When dicarbonyl(cyclopentadienyl)(ethyl)ruthenium adsorbed on a full inhibitor layer of bis(dimethylamino)dimethylsilane (bound by SiMe2(NMe2)2 + H* → SiC4H12N* + C2H7N; 2.1 per nm²), less one molecule per cell, on amorphous SiO<sub>2</sub> with 4.1×10¹⁴ OH/cm² (1.45 nm² cell, gas at 10 Pa) is calculated with transition-state theory on ωB97M-V//r2SCAN+rVV10 (remark: not checked against measurements; one patch of a glass that a learned potential made; the reference layer relaxed to a lower form; the slab has a lower form; with estimated vibrations), the log10 of the equilibrium fractional coverage by the intact molecule, ignoring reactions (250 °C) is -6.7.
When bis(ethylcyclopentadienyl)ruthenium adsorbed on a full inhibitor layer of acetone (bound by acetone → C3H5O* + ½ H2; 3.4 per nm²), less one molecule per cell, on bare (100) face of TiN (1.78 nm² cell, gas at 10 Pa) is calculated with transition-state theory on r2SCAN+rVV10 (remark: not checked against measurements; with estimated vibrations), the log10 of the equilibrium fractional coverage by the intact molecule, ignoring reactions (250 °C) is -3.8.
We ran transition-state theory on r2SCAN+rVV10 on dimethylbis(methylcyclopentadienyl)hafnium adsorbed on a full inhibitor layer of butanethiol (bound by BuSH → C4H9S* + ½ H2; 5.7 per nm²) on bare Ru(0001) (1.57 nm² cell, gas at 10 Pa) (remark: not checked against measurements; with estimated vibrations) and found that its log10 of the equilibrium fractional coverage by the intact molecule, ignoring reactions (250 °C) is -9.6.
We ran transition-state theory on ωB97M-V//r2SCAN+rVV10 on HfCl4 adsorbed on a full inhibitor layer of FC6H4NH2 (bound by FC6H4NH2 + OH* → C6H5NF* + H2O; 3.3 per nm²) on amorphous HfO<sub>2</sub> with 6.7×10¹⁴ OH/cm² (1.19 nm² cell, gas at 10 Pa) (remark: not checked against measurements; it binds more strongly between the inhibitors; one patch of a glass that a learned potential made; rates may be too high at low temperature; with estimated vibrations) and found that its log10 of the equilibrium fractional coverage by the intact molecule, ignoring reactions (250 °C) is -6.2.
We ran transition-state theory on r2SCAN+rVV10 on Mo(CO)6 adsorbed on a full inhibitor layer of 1-octanethiol (bound by OctSH → C8H17S* + ½ H2; 6.1 per nm²) on clean (110) surface of tungsten (1.48 nm² cell, gas at 10 Pa) (remark: not checked against measurements; with estimated vibrations) and found that its log10 of the equilibrium fractional coverage by the intact molecule, ignoring reactions (250 °C) is -10.5.
We ran transition-state theory on r2SCAN+rVV10 on dicarbonyl(cyclopentadienyl)(ethyl)ruthenium adsorbed on a full inhibitor layer of butanethiol (bound by BuSH → C4H9S* + ½ H2; 6.1 per nm²) on clean (111) surface of copper (1.48 nm² cell, gas at 10 Pa) (remark: not checked against measurements; with estimated vibrations) and found that its log10 of the equilibrium fractional coverage by the intact molecule, ignoring reactions (250 °C) is -11.1.
When MoCl5 adsorbed on a full inhibitor layer of FC6H4NH2 (bound by FC6H4NH2 + OH* → C6H5NF* + H2O; 3.6 per nm²), less one molecule per cell, on amorphous Al2O3 with 7.2 OH per nm² (1.11 nm² cell, gas at 10 Pa) is calculated with transition-state theory on HSE06-D3(BJ)//r2SCAN+rVV10 (remark: not checked against measurements; one patch of a glass that a learned potential made; the slab has a lower form; with estimated vibrations), the log10 of the equilibrium fractional coverage by the intact molecule, ignoring reactions (400 °C) is -2.6.